Simulation summary

With DFT-HSE06, we obtain for F incorporated on the O sublattice in hexagonal lanthanum oxide (No. 164) (charge 0, spin 1/2, on the O site with 6 La at a mean 2.73 Å, about C3v symmetry, nucleus: O with 4 La at 2.33 to 2.46 Å, 2.46 Å from the atom with the most spin, mean of 3 alike) (remark: this charge is never the stable one; the defect's images may have set the spin's place; the sign means little, as η is near 1) a ¹⁷O quadrupolar coupling constant C_Q of 1.05 MHz and an asymmetry parameter η of 0.93.

Calculations on substitutional Hg in carbon (C) (No. 227) (lowest-energy configuration for each charge state) with DFT-HSE06 (remark: the spin is unsure) yield an Ω_rel at q = 0 of 16.5 Å3, a (dE_f/dε_∥)_min over orientations, (001) biaxial strain, tension positive, q = 0 of -914 meV/%, a largest (most positive or least negative) strain derivative of the formation energy among defect orientations, (001) biaxial tension, q = 0 of -823 meV/%, a minimum ∂E_form/∂ε over orientations, uniaxial tension along [110] with lateral relaxation, charge state 0 of -533 meV/% and a strain sensitivity of the defect formation energy under [110] uniaxial tensile stress, signed maximum over orientations (q = 0) of -373 meV/%.

With binary-encounter-Bethe (BEB) theory on Hartree-Fock orbitals with an ωB97M-V threshold, we obtain for gaseous TaCl4I (name: tetrachloroiodotantalum) (remark: not checked against measurements; Hartree-Fock's electronic state may differ from DFT's) a total ionisation cross section σ_ion for 10 eV electrons of 0.0302 Å², a total ionisation cross section σ_ion for 12 eV electrons of 0.545 Å², a total ionisation cross section σ_ion for 15 eV electrons of 2.67 Å², a total ionisation cross section σ_ion for 20 eV electrons of 7.87 Å², a total ionisation cross section σ_ion for 30 eV electrons of 14.4 Å² and a total ionisation cross section σ_ion for 50 eV electrons of 19.3 Å².

With DFT-PBEsol, we obtain for the polar Pca2₁ phase of HfO2 with 6.25 cat.% Ti (ε = -3% (biaxial), (111) film, Hf30Ti2O64 SQS supercell, uniform P reversal, oxygen moving across the cation planes via a Pbcm structure) (remark: the same calculation in r2SCAN+rVV10 missed its lab check; real films switch at far lower fields) an intrinsic coercive field from the maximum slope of the switching path, forward of 17.3 MV/cm and an intrinsic E_c from the steepest slope of the path (backward) of 15.7 MV/cm.

With rev-vdW-DF2, we obtain for the C in-diffusion saddle point for the mixed Co–Si termination of CoSi(100) (1.3 carbon atoms nm⁻², on the path linking the energetically preferred surface and subsurface (to 2.15 Å depth) positions) a maximum displacement of the host atoms of 0.79 Å and an energy cost of distorting the host lattice of 1.43 eV.

With transition-state theory on rev-vdW-DF2//r2SCAN+rVV10 (no better than guessing on published processes), we obtain for the initial uptake of bis(cyclopentadienyl)dihydridomolybdenum after the inhibitor aniline (100 Pa; a full layer wherever it stays) on bare molybdenum(110) versus amorphous SiO2, OH coverage 4.1 nm⁻² (precursor pressure of 10 Pa) (remark: this method missed its lab check on sticking probabilities; first steps on ideal surfaces, not a film's selectivity; one patch of a glass that a learned potential made; the slab has a lower form; this approach missed its lab check on selectivity; uptake on Mo(110) is rough; uptake on SiO2 may be too high) a lg of the substrate-to-substrate uptake rate ratio, Mo(110) divided by SiO2, T = 350 °C of -10.7.

With r2SCAN + dilute-defect thermodynamics, we obtain for platinum dialuminide (PtAl2) (No. 225) (Al-rich by 0.2 at.%) (remark: this method missed its lab check on diffusion in compounds; a lower path may exist) an effective diffusion activation energy at 300 °C, Pt-site vacancy mechanism, E_f + E_m of 3.66 eV, an effective activation energy for diffusion via the Al antisite-vacancy pair at 300 °C (formation + migration) of 3.02 eV and an effective activation energy for diffusion via the Pt antisite-vacancy pair at 300 °C (formation + migration) of 7.59 eV.

With transition-state theory on rev-vdW-DF2//r2SCAN+rVV10, we obtain for PCl3 adsorbed on amorphous Si2N2O with 1.7 NH2, 3.4 OH and 3.4 NH per nm² (1.18 nm² cell, gas at 10 Pa) (remark: not checked against measurements; one patch of a glass that a learned potential made; the slab has a lower form) a log10 of the fractional coverage of physisorbed or chemisorbed intact molecules in equilibrium with the gas at 250 °C, not counting reactions of -8.0.

Calculations on the reaction Hf* + 4 F* + 2 HNMe2(g) → Hf vacancy + HfF2(NMe2)2(g) + 2 HF(g) at a top Hf atom (originally bonded to already come out onto the surface, 6.3 Å from its site, and has 6 F) on F-covered monoclinic HfO2(-111), 18.3 F atoms/nm² (1.31 nm² cell of a rebuilt version of the surface) with ωB97M-V//r2SCAN+rVV10 (remark: r2SCAN+rVV10 missed its lab check on which materials etch; the surface has many rebuilt forms, and lower ones may exist; the surface is metastable, as it has a lower form) yield an overall reaction energy per atom removed of 5.20 eV.

Calculations on an interstitial Fe atom in m-zirconia with r2SCAN with HSE06 band edges (remark: a lower state may be missing; less sure for a partly filled d or f shell; a charge may not be stable; the host's gap may be too narrow) yield an ε(-1/-2) − E_v of 5.17 eV and an E_c − ε(-1/-2) of 0.03 eV.

With DFT-r2SCAN, we obtain for an Sc atom inserted into amorphous Si3N4 (total cell charge +2, mean over cells of the lowest-energy site) (remark: a learned potential made the glass; the guest binds to a flaw of the glass in some cells; an electronic state is unsure) a Bader charge on the Sc atom of 1.81 e and a N↑ − N↓ of 1 Bohr magnetons.

Calculations on the dissociation of adsorbed HCHO into adsorbed HCO and H on the N/Ti-terminated TiN(100) surface with rev-vdW-DF2 yield a transition-state C–H bond length for the bond being broken of 1.81 Å, a ν_imag of the transition state (magnitude, slab frozen) of 724 cm-1, a Q_ads^TS (Bader, net) of -1.05 e and a ZPE difference between transition state and initial state of -0.16 eV.

With r2SCAN ΔSCF on r2SCAN+rVV10 geometries, we obtain for a C atom (in C3H9Si; bonded to 3 H and Si) of the adsorbed product of the step SiHMe3 → SiMe3* + H* on bare Mo(110) (coverage 0.89 per nm²) (remark: not checked against measurements; the product may have lower forms) a core-level C 1s binding-energy shift (relative to C bonded to 3 H and Si in gaseous SiHMe3, after adding the adsorbate-free surface's work function) of -1.47 eV, an initial-state part of the C 1s shift (relative to C bonded to 3 H and Si in gaseous SiHMe3, after adding the adsorbate-free surface's work function) of 0.85 eV and a final-state (screening) part of the C 1s shift (relative to C bonded to 3 H and Si in gaseous SiHMe3, after adding the adsorbate-free surface's work function) of -2.32 eV.

With PBEsol (partly with r2SCAN force constants) + T-matrix and Boltzmann transport, we obtain for Sb incorporated on the In sublattice in indium nitride (InN) (charge +2, defect conc. 1E20 cm-3, w/o free-carrier scattering) (remark: the same calculation in r2SCAN missed its lab check on dopants that give free carriers; the defect's scattering is probably a little low; the host's gap nearly or wholly closes in this functional) an average phonon-defect scattering rate at 0.5 THz due to force-constant changes only of 0.0070 ns⁻¹, an average phonon-defect scattering rate at 1 THz due to force-constant changes only of 0.12 ns⁻¹, an average phonon-defect scattering rate at 1.5 THz due to force-constant changes only of 0.64 ns⁻¹, an average phonon-defect scattering rate at 2 THz due to force-constant changes only of 2.5 ns⁻¹, an average phonon-defect scattering rate at 3 THz due to force-constant changes only of 19 ns⁻¹ and an average phonon-defect scattering rate at 4 THz due to force-constant changes only of 25 ns⁻¹.

With r2SCAN+rVV10, we obtain for polar orthorhombic (Pca21) HfO2 with La on 3.12% of the cation sites and F on 1.56% of the anion sites (stress-free, one quasi-random Hf31LaO63F cell, single domain, axis 1 the long one and 3 along the polarization as counted from fluorite) (remark: not checked against measurements) a piezoelectric stress constant e33 of -1.44 C/m2, a piezoelectric stress constant e31 of -1.57 C/m2, a piezoelectric stress constant e32 of -1.40 C/m2, a piezoelectric stress constant e15 of -0.22 C/m2 and a piezoelectric stress constant e24 of 0.63 C/m2.

Calculations on the reaction Al (adatom) + In (top layer) → Al (top layer) + In (adatom) (an adatom's exchange into the top layer) on clean InP(110) (1.47 nm² cell) with HSE06-D3(BJ)//r2SCAN+rVV10 (remark: not checked against measurements) yield a barrier height of 0.83 eV and an E_b,rev from an intermediate state of 1.77 eV.

With LAK on r2SCAN geometries, we obtain for an O atom (bonded to 1 In, 1 Ga and 2 Zn; 2.87 Å from the defect) at interstitial H (charge +1; as a hydroxyl; nearest metals Zn at 2.5 Å, Ga at 2.6 Å, In at 2.6 Å, Zn at 2.9 Å and In at 3.1 Å) in melt-quenched amorphous InGaZnO4 (quench rate 270 K/ps) (remark: such values missed their lab check; a learned potential made the glass) a C_Q(¹⁷O) of 2.32 MHz.

With RPBE on r2SCAN geometries, we obtain for Ti substituting for Ru at the I2 intrinsic stacking fault on (0001) in ruthenium (Ru) (No. 194) (remark: not checked against measurements) a segregation energy at the site closest to the fault plane (negative = bound) of -0.236 eV.

Calculations on the nearest metal to an H on metal at an O vacancy holding two H (charge 0) in amorphous In-Ga oxide (In:Ga = 1:5) with HSE06 ΔSCF on r2SCAN geometries (remark: not checked against measurements; a learned potential made the glass) yield a Ga 2p XPS binding-energy shift from the element's average in the defect-free film (mean over 4 Ga-occupied sites) of -0.50 eV, a minimum Ga 2p core-level binding-energy shift over 4 Ga sites (relative to the Ga mean in the defect-free film) of -0.68 eV, a Ga 2p core-level shift (CLS) from the mean Ga 2p BE of the defect-free film, maximum across the 4 sites that are Ga of -0.35 eV and a 1-sigma scatter of the Ga 2p core-electron binding energy shift (ΔCEBE) across 4 sites where the atom concerned is gallium of 0.13 eV.

Calculations on a self-supporting film (orientation (112), thickness 1.8 nm) of tantalum arsenide (TaAs) (No. 109) (thickness: 16 atomic layers, surfaces: nonequivalent, top termination: Ta) with PBEsol on rescaled r2SCAN geometries (remark: this method missed its lab check on elements' work functions) yield a work function Φ averaged over both faces of 4.23 eV.

With LC-ωPBE-D3(BJ)/SMD//B3LYP-D4, we obtain for the breaking of the Si-O bond in a cluster model of SiO2, Si(OH)3-OSi(OH)3, by aqueous H2O2 along a pathway that preserves the latter's O-O bond (extra explicit waters: 3, etchant: 1 M, mechanism: associative) (remark: this method missed its lab check) a Gibbs free energy of association of the separated reactants into the reactant complex at 25 °C of 12.3 kJ/mol, an activation free energy ΔG‡ from the isolated reactants to TS1 at 25 °C (H transfer with formation of the Si-O bond) of 74.8 kJ/mol, a free energy of intermediate 1 (adduct) at 25 °C with respect to the separated reactants of 71.5 kJ/mol, a ΔG‡(TS2, H transfer) measured from the separated reactants at 25 °C of 75.3 kJ/mol, a Gibbs free energy of the second intermediate (adduct) relative to the separated reactants at 25 °C of 78.2 kJ/mol and a ΔG(TS3, Si–O cleavage) vs. separated reactants at 25 °C of 80.9 kJ/mol.

With PBE0-D3(BJ) on r2SCAN+rVV10 geometries, we obtain for one He atom in normal-density SiO2 continuous random network generated by bond switching (site of lowest insertion energy in one supercell, nearest atom of the unperturbed glass 3.05 Å from its center, tightest contact He–O 3.06 Å) (remark: not checked against measurements; the glass is a bond-switching model) an E_sol (vs. free gas, < 0 if bound) of -0.05 eV.

Calculations on one H2O molecule in organosilicate glass (SiCOH) with 25% of its bridges as Si-CH2-Si (Si32C16O48H32 model) (bottleneck geometry for a single cell: centre to nearest atom of the empty glass 1.75 Å, shortest guest–glass separation H···O 1.89 Å) with PBE0-D3(BJ) on r2SCAN+rVV10 geometries (remark: not checked against measurements; the glass is a bond-switching model) yield a permeation barrier (highest point on the lowest-barrier path through the glass, relative to the free gas) of -0.16 eV and a migration barrier from the lowest-energy site to the highest saddle point on the most favorable path through the glass of 0.39 eV.

Calculations on P21/c Hf0.5Zr0.5O2 with 3.12% of the cations replaced by Pb, charge-balanced by O vacancies at 1.56% site concentration (fully relaxed Zr16Hf15PbO63 supercell, one special quasi-random structure) with r2SCAN+rVV10 yield a mass density of 8.002 g/cc and an effective polar optical phonon frequency of 340 cm-1.